Crystal; Symmetry; Method; Result
tetragonal NiRh₂Zn; P4/mmm, tetragonal; r²SCAN; "unscreened free-electron (Drude) plasma energy 4.89 eV; lowest bare plasma energy over all polarisations 4.47 eV; plasmonic quality factor −ε1/ε2 at 633 nm 0.65; fraction of incident sunlight absorbed by an opaque specimen 30 %; luminous transmittance T_lum for a 10 nm thin film 22 %; bandwidth of hyperbolic dispersion 0.00 eV"
tetragonal Hf₄WZn₃; P4/mmm, tetragonal; r²SCAN; "unscreened free-electron (Drude) plasma energy 3.37 eV; lowest bare plasma energy over all polarisations 2.09 eV; lowest plasmon energy 16.88 eV; fraction of incident sunlight absorbed by an opaque specimen 46 %; luminous transmittance T_lum for a 10 nm thin film 23 %; bandwidth of hyperbolic dispersion 0.00 eV"
monoclinic Hf₅Zr₂N₂; C2/m, monoclinic; r²SCAN; "unscreened free-electron (Drude) plasma energy 2.56 eV; lowest bare plasma energy over all polarisations 2.23 eV; plasmonic quality factor −ε1/ε2 at 633 nm 0.07; fraction of incident sunlight absorbed by an opaque specimen 43 %; luminous transmittance T_lum for a 10 nm thin film 26 %; interband ε2 averaged over 800–2500 nm 36"
tetragonal Hf₄Ag₃Au; P4mm, tetragonal; r²SCAN; "unscreened free-electron (Drude) plasma energy 3.83 eV; lowest bare plasma energy over all polarisations 3.29 eV; lowest plasmon energy 11.99 eV; fraction of incident sunlight absorbed by an opaque specimen 47 %; luminous transmittance T_lum for a 10 nm thin film 19 %; bandwidth of hyperbolic dispersion 0.00 eV"